DFT results

Compound  Space group  System  Functional  Remark  Result  experiment
(01-11) gadolinium oxyselenide surface  P-3m1  -  r2SCAN  -  γ<sub>surf</sub> 0.68 J/m^2  -
cotunnite-type strontium hydride  -  -  optB86b-vdW  -  calculated band gap 3.18 eV  -
eta-carbide CFe<sub>6</sub>W<sub>6</sub>  -  -  r2SCAN  -  formation energy from the elements 0.05 eV atom⁻¹  -
ZrNi<sub>2</sub>Zn<sub>3</sub> intermetallic  P6/mmm  -  r²SCAN+rVV10  -  magnetic moment per atom 0.00 μB per atom  -
hausmannite (trimanganese tetraoxide)  -  temperature: 300  HSE06  without scattering by spins  κ<sub>ph</sub> at 300 K along the most thermally conductive direction, from the BTE at the HSE06 level 15.52 W/m-K; orientation-averaged phonon thermal conductivity at 300 K excluding phonon-isotope scattering (BTE with the HSE06 hybrid functional) 12.99 W/m-K; lattice thermal conductivity κ<sub>a</sub> at 300 K (Boltzmann transport, HSE06 hybrid functional) 15.52 W/m-K; BTE-calculated LTC along the b axis at 300 K using HSE06 15.52 W/m-K; κ<sub>L</sub> along c at 300 K (HSE06, phonon BTE) 7.91 W/m-K  thermal conductivity = 7.23 W/(m K) (ceramic, 310.9 K, bulk density 4.21 g/cm3, not fully dense)
Zr8GeSi7  P-1  -  r2SCAN  -  min. directional CLTE (r2SCAN, 300 K) 6.6 10⁻⁶/K; maximum coefficient of linear thermal expansion in any direction at 300 K (r2SCAN) 8.5 10⁻⁶/K  -
B<sub>2</sub>Ca<sub>2</sub>MgO<sub>6</sub>  C2/m  -  r2SCAN  -  volume per atom 10.3 Å^3/atom  -
Cu2NiTeO6  Ibca  temperature: 300  Boltzmann equation in r²SCAN+U  -  r2SCAN+U BTE mode-averaged phonon linewidth normalized by frequency at 300 K 6.04 %; relative contribution of phonon coherences to the lattice thermal conductivity at 300 K (BTE, r2SCAN+U) 39.94 %  -
Cd<sub>3</sub>STe<sub>2</sub>  P3m1  -  AMSET without the carriers' screening of phonons (r²SCAN's bands fitted to HSE06's, with spin-orbit coupling)  -  Fröhlich scattering fraction for electrons in the impurity-free crystal at 600 K 97 %; best-to-worst-axis S²σ ratio at 600 K from AMSET, at the electron concentration that maximizes the best-axis S²σ 1.1; n-type PF_max at 600 K (AMSET, best axis) 3.9 μW/(cm K²); electrical conductivity σ calculated with AMSET for 10¹⁹ cm⁻³ electron doping at 600 K 160 S/cm; μ<sub>e</sub> (n = 10¹⁹ cm⁻³, 600 K, AMSET) 100 cm² V⁻¹ s⁻¹  -
AgCu2AsTe4  I-4  temperature: 300  Boltzmann equation in r²SCAN+rVV10  -  average frequency-normalised phonon broadening at 300 K from r2SCAN including dispersion interactions 2.5 %  -
Li2ThN2  P-3m1  -  r2SCAN  -  calculated smallest direct band-gap energy E<sub>g</sub>,dir 2.77 eV  -
S<sub>4</sub>SiSr<sub>2</sub>  P2<sub>1</sub>/m  -  HSE06  -  magnetic moment per atom 0.00 μB per atom  -
MgZnO<sub>2</sub> (magnesium zinc oxide)  I-42d  -  r2SCAN  -  largest principal value of the r2SCAN BTE lattice thermal conductivity tensor at 300 K 30.66 W/m-K  -
AgPd<sub>3</sub>S<sub>4</sub> (silver palladium sulfide)  Pm-3n  -  r²SCAN+rVV10  -  density ρ 6.49 g/cc; energy relative to competing phases 115 meV/atom; cohesion energy 3.85 eV atom⁻¹; D(E<sub>F</sub>) 0.55 per eV per atom  -
Li2Ti3O6  Fdd2  -  r²SCAN+U  -  formation energy from the elements -2.98 eV atom⁻¹  -
KAlSb<sub>4</sub> (potassium aluminum antimonide)  Pnma  temperature: 600, bands: hse06, carriers: electrons, doping: 19  r²SCAN's bands fitted to HSE06's (with spin-orbit coupling)  -  band-gap energy of the bands employed, from HSE06 with spin-orbit coupling (SOC) 0.66 eV  -
Hg2ZnTe2S  Cmc21  -  r²SCAN+rVV10  -  magnetic moment per atom 0.00 μB per atom  -
H<sub>6</sub>Na<sub>2</sub>O<sub>6</sub>Zr  R3  -  r²SCAN+rVV10  -  bulk modulus B 36 GPa  -
manganochromite (manganese chromite)  -  -  r2SCAN  -  maximum zone-center phonon frequency without the nonanalytic correction 671 cm-1; strongest IR peak intensity normalized to the sum of all IR intensities 65 %; integrated intensity of the strongest infrared band 2984 km/mol per formula unit; summed intensity of all IR-active modes per unit volume 62.03 km/mol per Å³; strongest IR peak wavenumber 458 cm-1  -
Cu2HgSiTe2Se2  Fmm2  temperature: 300  r²SCAN+rVV10  -  lattice thermal conductivity along [001] at 300 K obtained by solving the BTE with r2SCAN force constants 0.83 W/m-K  -
Th3WN6  Cmc21  -  r2SCAN  -  volume per atom 16.2 Å^3/atom  -
C12H5N18  P-1  -  r²SCAN+rVV10  -  bulk modulus B 31 GPa  -
yttrium orthoaluminate  Pnma  temperature: 300  Boltzmann equation in r²SCAN  -  isotropic average of the lattice thermal conductivity tensor at 300 K (Boltzmann transport, r2SCAN meta-GGA) 11.30 W/m-K; smallest principal value of the lattice thermal conductivity tensor at 300 K calculated with the r²SCAN functional 9.72 W/m-K; r2SCAN anisotropy ratio (max/min) of the lattice thermal conductivity κ<sub>L</sub> at 300 K 1.27; mean phonon Γ/ω (r2SCAN, 300 K) 1.5 %; proportion of κ<sub>L</sub> due to wave-like phonon tunnelling at 300 K (Boltzmann equation, r2SCAN) 5.36 %  thermal conductivity = 11 W/(m K) (orthorhombic, single crystal, 300 K, undoped)
NiPdTe  P4/nmm  -  r2SCAN  -  ratio of the second-largest to the largest principal plasma energy 1; planar-surface α<sub>s</sub> 41 %; light transmittance τ<sub>v</sub> of a layer of thickness 10 nm under daylight illumination 40 %; −ε<sub>1</sub>/ε<sub>2</sub> at 633 nm 0.31; spectral reflectance at 633 nm 51 %; ΔR between polarizations at 633 nm 12 points  -